DFT results

Compound, Symmetry, Case, Method, Remark, Result
quadruple perovskite CaCu3Mn4O12, -, "(100) surface plane, CaCu3O4-terminated, with 2 O beneath, from the bulk band edges", HSE06, -, electron affinity χ 3.88 eV
LiMg4Ru2H13, P63/mmc, "(10-10) surface, ending in half a plane of Mg4H6 over 4 H", r²SCAN, -, occupied surface-state energy relative to the VBM 0.14 eV; energy separation of unfilled surface states below the conduction-band bottom 0.17 eV; mean in-plane tensile surface stress 0.6 N/m
PtSrZn, Pnma, "(001) surface plane, Sr-terminated, with Pt beneath", r²SCAN, -, mean in-plane tensile surface stress 0.9 N/m
Tm2(C2O4)3·6H2O, P-1, "(-121) surface plane, TmC2O6H5-terminated, with CO3H beneath, from the bulk band edges", r²SCAN+rVV10, 4f levels left out, electron affinity χ 3.58 eV
CaO8V2Zr, I-4m2, Ca vacancy, r²SCAN with HSE06 band edges, further charges may be stable, (4+/3+) charge transition level above the VBM 0.73 eV; (4+/3+) charge transition level below the CBM 3.25 eV; (3+/0) charge transition level above the VBM 1.17 eV; (3+/0) charge transition level below the CBM 2.81 eV; (0/2-) charge transition level above the VBM 1.53 eV; (0/2-) charge transition level below the CBM 2.45 eV
Co2Sn3Te3, R-3, "(10-11) surface plane, terminated by half a layer of Sn2Te2, with SnTe2 beneath", r²SCAN, -, mean in-plane tensile surface stress 0.1 N/m
Ba2LaRu0.75Bi0.25O6, P-1, statistically disordered mixed crystal, r²SCAN, -, mean abs. μ_spin in Ru spheres 1.61 μB; mean abs. μ_spin in O spheres 0.08 μB
cubic antiperovskite Ca3NP, -, N vacancy, r²SCAN with HSE06 band edges, "further charges may be stable; The perfect crystal gains by a distortion that a defect or a carrier set off in another calculation, so it is probably unstable at 0 K, and these numbers are for the undistorted form", zero-phonon transition energy for hole capture by the q = +1 defect 0.91 eV; Franck–Condon shift for hole capture at charge +1 0.38 eV; average phonon energy ⟨ħω⟩ for hole trapping at a defect of charge +1 44 meV; Huang–Rhys factor (lower bound) for hole capture in the +1 charge state 8.7; classical barrier for nonradiative hole capture in charge state +1 0.19 eV; PL peak position for radiative hole capture by the +1 charge state 0.53 eV
LaO12Y7, I2_12_12_1, "(011) surface plane, O-terminated, with LaO beneath, from the bulk band edges", HSE06, -, ionisation energy 5.49 eV
In7AlP8, F-43m, Si on Al's site, HSE06, -, (+/0) charge transition level above the VBM 1.69 eV; (+/0) charge transition level below the CBM 0.01 eV
Al7Au3Dy, R-3c, "(0001) surface plane, Dy-terminated, with 3 Al beneath", r²SCAN, -, workfunction 3.63 eV
AsIn3P2, Cc, "S at the P position, site 4a at 0.38 0.42 0.13", HSE06, -, (+/0) charge transition level above the VBM 1.07 eV; (+/0) charge transition level below the CBM 0.00 eV
BaTe3, P-42_1m, "F at the Te position, site 4e at 0.2 0.7 0.5", DD-RSH-CAM, -, (+/0) charge transition level above the VBM 0.46 eV; (+/0) charge transition level below the CBM 1.02 eV; (0/-) charge transition level above the VBM 0.57 eV; (0/-) charge transition level below the CBM 0.90 eV
Ag2HfF6, P-62m, Ta on Hf's site, r²SCAN with HSE06 band edges, further charges may be stable, no. of unpaired e⁻ (charge +1) 0.00; no. of unpaired e⁻ (charge 0) 1
MgCdTe2, I-42d, "Li on Cd's site, in the growth that favours it most", r²SCAN+rVV10 with HSE06 band edges, further charges may be stable, "defect formation energy ΔHD,q (q = +1, EF = EV) 1.29 eV; defect formation energy ΔHD,q (q = 0, EF = EV) 1.05 eV; defect formation energy ΔHD,q (q = -1, EF = EV) 1.42 eV"
InGaZnO4, P2/m, "N on O's site next to W on In's site, an ordered alloy", PBE0, N_O–W_In(+7) has rearranged away from the named sites; N_O–W_In(+7) may not be converged; N_O–W_In(+5) is lower with its parts further apart; the host may rearrange around N_O–W_In(+5); N_O–W_In(+5) may not be converged, (7+/5+) charge transition level above the VBM 0.75 eV